First-principles data

Task: estimate the r2SCAN ΔSCF on r2SCAN+rVV10 geometries result for a Si atom (bonded to 3 O and C) of intact adsorbed SiPh(OMe)3 on adsorbate-free Mo(110) (coverage 0.65 × 10¹⁴ cm⁻²) (remark: its lab check passed, but had no case like this).
Answer: EB(Si 2p3/2) (EF = 0, calibrated to one experimental line) 102.51 eV

Q: What does r2SCAN on HSE06 geometries give for Au on Ga's site in zinc-blende GaAs (F-43m) (charge 0, spin 1, about C3v symmetry, nucleus: As with 4 Ga at 2.45 to 2.47 Å, 6.19 Å from the atom with the most spin, mean of 6 alike) (remark: the ground state is unsure; sensitive to the k-mesh; rough, as it's sensitive to the k-mesh; the sign means little, as η is near 1)?
A: The ⁷⁵As nuclear quadrupole coupling constant is 8.58 MHz.

Task: estimate the LAK on r2SCAN geometries result for an O atom (bonded to 4 In; 3.60 Å from the defect) at interstitial H (charge -1; as a hydroxyl; nearest metals In at 2.6 Å, In at 2.7 Å, In at 3.2 Å, In at 3.2 Å and In at 3.4 Å) in a-InZnO (In:Zn = 1:1) (remark: such values missed their lab check; a learned potential made the glass; it may ionize in a larger cell; metals trap two of the electrons, and in HSE06 such forms are almost never as stable as charge +1).
Answer: C_Q(¹⁷O) 3.24 MHz

Task: estimate the r2SCAN-D4//ωB97X-D3(BJ) result for dissociative electron capture by gaseous LaCl₂(NiPr₂) to give LaCl(NiPr₂) + Cl⁻ (remark: not checked against measurements).
Answer: 0 K thermochemical limit for the reaction 1.71 eV

Q: What does DFT (PBEsol) give for the Pb impurity on the (111) surface of copper (Cu) (Fm3̄m, cubic) (Pb adatom at an hcp hollow site on the terrace, unreconstructed vicinal (557) surface, A-type steps, terrace width 12.4 Å, one Pb per 7.6 Å of step length) (remark: not checked against measurements; on a coarse k-mesh)?
A: The relative energy (lowest-energy terrace adatom site set to zero) is 0.00 eV.

Q: What does HISS give for Y incorporated on the Ti sublattice in anatase titania (net spin moment: 1 μB for charge 0, 0 μB for charge -1) (remark: the same atoms are lower as another defect)?
A: The configuration coordinate displacement ΔQ for the 0/-1 transition is 3.10 amu^½ Å and the largest atom displacement on changing charge state, 0/-1 is 0.26 angstrom.

Task: estimate the LAK on r2SCAN geometries result for an O atom (bonded to 3 Ga at 1.83 to 2.00 Å) in amorphous 1:3:2 indium-gallium-zinc oxide (quenched structure 6, no defects) (remark: such values missed their lab check; a learned potential made the glass).
Answer: C_Q(¹⁷O) 3.49 MHz

Q: What does LAK + Landauer transport give for W in fcc Ir (at the Σ7 (321)[1̄11] STGB) (dopant on Ir site, 1.21 dopant atoms/nm²) (remark: the same calculation in r2SCAN missed its lab check on pure metals' clean boundaries; the solute hardly binds there; the solute's site lies off the boundary plane; may not be converged)?
A: The additional specific resistance due to the solute is 0.076 fΩ m², the RA is 0.892 fΩ m², the mean electron reflectance is 63.8 % and the conductance per area from the Landauer formula is 0.7145 ×10¹⁵ S/m².

Task: estimate the DD-PBE0 on HSE06 geometries result for Cr on Ge's site in diamond-cubic Ge (Fd-3m) (at the measured lattice, charge -1, spin 3/2, about C3v symmetry, nucleus: Ge with 4 Ge at 2.43 to 2.45 Å, 6.12 Å from the atom with the most spin, mean of 3 alike) (remark: may be spin-contaminated; sensitive to the k-mesh; the isotropic part lacks core polarization).
Answer: ⁷³Ge Fermi contact hyperfine interaction -3.84 MHz and ⁷³Ge axial hyperfine parameter b (defined by A∥ = a + 2b) -0.05 MHz

Task: estimate the PBEsol on r2SCAN+rVV10 geometries result for a shorted capacitor of polar (Pca21) HfO2 (111) between Ru(0001) electrodes (10 cation planes thick, hcp Ru strained to fit the film, abrupt single-domain model, polarization counted from cubic fluorite) (remark: the same calculation in HSE06 missed its lab check).
Answer: Φn (P pointing away from the interface) 1.79 eV, electron Schottky barrier height with polarization pointing toward the interface 2.05 eV, hole SBH at the interface on the tail side of the polarization vector 2.57 eV and φBp at the interface where P points from the film into the electrode 2.31 eV

Q: What does DD-PBE0 on r2SCAN geometries give for an extra Ca atom in PSG with P:Si = 1:8 (in charge state +2, EF = (E_VBM + E_CBM)/2, averaged over the most favourable site per cell) (remark: not checked against measurements; the glass is a bond-switching model)?
A: The solution energy relative to a free Ca atom is -5.30 eV.

Task: estimate the r2SCAN meta-GGA result for interstitial Zn diffusion in rutile germanium oxide (path: the lowest for long-range travel along one line, charge +2) (remark: not checked against measurements).
Answer: lowest eigenvalue of the saddle-point elastic dipole tensor relative to the orientation-averaged ground state (positive for lattice expansion) 0.2 eV, ΔP2 (ΔP1 ≤ ΔP2 ≤ ΔP3), principal values of the saddle-point elastic dipole minus the orientation-averaged ground-state dipole, positive = expansive 0.2 eV and ΔP_max, largest principal elastic dipole of the transition state after subtracting the orientation-averaged ground-state dipole (positive for dilatation of the crystal) 0.7 eV

Task: estimate the r2SCAN meta-GGA result for an N vacancy near the interface of Si₃N₄ on polar GaN surfaces (1.4 Å deep in a-Si₃N₄ on N-face GaN (0001̄), interface 2) (remark: one site in one model; the same calculation in HSE06 missed its lab check).
Answer: energy of the +1/-1 transition level relative to the valence-band edge of GaN 2.13 eV

Q: What does r2SCAN+rVV10//rev-vdW-DF2 give for the reaction Ni(CO)4* → Ni(CO)3* + CO* on Si-terminated NiSi2(111) precovered with 5.2 H per nm² (1.15 nm² cell) (remark: the same calculation in rev-vdW-DF2 missed its lab check on clean surfaces' barriers; any barrier to entering the layer is left out)?
A: The transition-state level on the energy profile, with the gas-phase reactant as zero is -0.16 eV.

Task: estimate the ωB97M-V/SMD//B3LYP-D4 result for the third transition state in the aqueous cleavage of the Ta-O bond of TaO(OH)2-OTaO(OH)2 (a cluster model of Ta2O5) by acetic acid (3 further explicit waters, etchant at 1 mol/L, a path on which the metal first binds the new group; at this point: H transfer).
Answer: Ta–O(leaving group) Wiberg bond index 0.28, intrinsic atomic orbital partial charge on the central tantalum atom 1.99 e and leaving O atom charge (IAO) -0.74 e

Task: estimate the HSE06 hybrid DFT result for Sb on Se's site in rock-salt PbSe (Fm-3m).
Answer: d_min(Sb–Pb), q = -1 3.00 angstrom and Sb dopant offset from the lattice site at q = -1 0.06 angstrom